First-principles data

r2SCAN meta-GGA run on Ta4BTe8 in Pbam finished: density = 8.09 g/cm3, energy relative to the most stable decomposition products = -32 meV/atom, cohesive energy Ec = 4.80 eV/atom, DOS(EF) = 0.23 per eV per atom
r2SCAN meta-GGA run on OsSi7O16 in C2, monoclinic finished: density = 2.93 g/cm3, cohesive energy Ec = 6.25 eV/atom
r²SCAN+D4 run on chalcopyrite CdSiAs2 in I-42d finished: density = 5.09 g/cm3, energy relative to the most stable decomposition products = -51 meV/atom [expt.: density 5.12 g/cm³ (chalcopyrite, X-ray density, X-ray diffraction)]
r2SCAN meta-GGA run on Ba3ZnO4 (barium zinc oxide) in Pnma, orthorhombic finished: density = 6.31 g/cm3, energy relative to the most stable decomposition products = 86 meV/atom, cohesive energy Ec = 4.81 eV/atom
r²SCAN+U run on Cu16Cd7CoO32 (copper cadmium cobalt oxide) in C2, monoclinic finished: density = 6.69 g/cm3, energy relative to the most stable decomposition products = 25 meV/atom
r2SCAN meta-GGA run on HoNiSb2 (holmium nickel antimonide) in P4/nmm, tetragonal finished: density = 8.87 g/cm3, energy relative to the most stable decomposition products = 66 meV/atom, DOS(EF) = 0.53 per eV per atom
r2SCAN meta-GGA run on chalcopyrite-type ZnSiP2 finished: density = 3.41 g/cm3, energy relative to the most stable decomposition products = -156 meV/atom, cohesive energy Ec = 3.63 eV/atom [expt.: density 3.39 g/cm³ (X-ray)]
r2SCAN meta-GGA run on ZrAl8C7 in R-3m finished: density = 3.48 g/cm3, energy relative to the most stable decomposition products = 11 meV/atom, cohesive energy Ec = 5.80 eV/atom, DOS(EF) = 0.06 per eV per atom
rev-vdW-DF2 run on (NSeS)(NS2)7(AsF6)8 in Cm, monoclinic finished: density = 2.83 g/cm3, energy relative to the most stable decomposition products = 74 meV/atom
r2SCAN meta-GGA run on NaZr3N4 (sodium zirconium nitride) in R-3m, rhombohedral finished: density = 5.76 g/cm3, energy relative to the most stable decomposition products = 23 meV/atom, cohesive energy Ec = 6.33 eV/atom, DOS(EF) = 0.17 per eV per atom
DFT (PBEsol) run on W-Mo-Sn compound W24Mo7Sn in Fm-3m, cubic finished: density = 17.17 g/cm3, energy relative to the most stable decomposition products = 50 meV/atom, DOS(EF) = 0.38 per eV per atom
r2SCAN meta-GGA run on Y2Te5 in P4/nmm finished: density = 6.25 g/cm3, energy relative to the most stable decomposition products = 26 meV/atom, cohesive energy Ec = 3.99 eV/atom, DOS(EF) = 0.16 per eV per atom
r2SCAN meta-GGA run on Mg-Al compound Mg15Al in P-6m2, hexagonal finished: density = 1.84 g/cm3, energy relative to the most stable decomposition products = 11 meV/atom, cohesive energy Ec = 1.82 eV/atom, DOS(EF) = 0.37 per eV per atom
r²SCAN+rVV10 run on AgZn2AlSe4 (silver zinc aluminum selenide) in I-4, tetragonal finished: density = 5.17 g/cm3, energy relative to the most stable decomposition products = 20 meV/atom, cohesive energy Ec = 3.38 eV/atom
r2SCAN meta-GGA run on Ba3SrNb2O9 (barium strontium niobium oxide) in P-3m1, trigonal finished: density = 5.86 g/cm3, energy relative to the most stable decomposition products = 8 meV/atom, cohesive energy Ec = 6.27 eV/atom
r²SCAN+rVV10 run on BiCuPdS3 (bismuth copper palladium sulfide) in P2_12_12_1, orthorhombic finished: density = 6.58 g/cm3, energy relative to the most stable decomposition products = -38 meV/atom, cohesive energy Ec = 3.83 eV/atom
r2SCAN meta-GGA run on La2Pt4AlSi3 (lanthanum platinum aluminum silicide) in P-4m2, tetragonal finished: density = 10.47 g/cm3, energy relative to the most stable decomposition products = -6 meV/atom, cohesive energy Ec = 6.02 eV/atom, DOS(EF) = 0.49 per eV per atom
r2SCAN meta-GGA run on V2O(AsO4) in C2/m, monoclinic finished: density = 4.45 g/cm3, energy relative to the most stable decomposition products = 216 meV/atom, cohesive energy Ec = 5.33 eV/atom, DOS(EF) = 0.30 per eV per atom
r²SCAN+rVV10 run on Th2S3-type Ti2O3 finished: density = 5.34 g/cm3, energy relative to the most stable decomposition products = -42 meV/atom, cohesive energy Ec = 6.92 eV/atom [expt.: Ti2O3 (R-3c): cohesive energy 6.641 eV per atom (heats of formation); Ti2O3 (corundum, R-3c): density 4486 kg/m³ (calculated density)]
r²SCAN+rVV10 run on ScAsS in Pnma, orthorhombic finished: density = 4.67 g/cm3, cohesive energy Ec = 5.01 eV/atom, DOS(EF) = 0.008 per eV per atom
r2SCAN meta-GGA run on Sc-Ag-Zn compound Sc4AgZn3 in R-3m, rhombohedral finished: density = 5.33 g/cm3, energy relative to the most stable decomposition products = 5 meV/atom, cohesive energy Ec = 3.29 eV/atom, DOS(EF) = 0.71 per eV per atom
r2SCAN meta-GGA run on CaIrZn3 in Cmcm finished: density = 8.18 g/cm3, energy relative to the most stable decomposition products = 29 meV/atom, cohesive energy Ec = 3.09 eV/atom, DOS(EF) = 0.46 per eV per atom
DFT (PBEsol) run on Cs24Pr7CrO24 (cesium praseodymium chromium oxide) in Cm, monoclinic finished: density = 5.04 g/cm3, energy relative to the most stable decomposition products = 92 meV/atom
r2SCAN meta-GGA run on Ba2AuScO4 (barium gold scandium oxide) in P4/mmm, tetragonal finished: density = 6.79 g/cm3, energy relative to the most stable decomposition products = -41 meV/atom, cohesive energy Ec = 5.62 eV/atom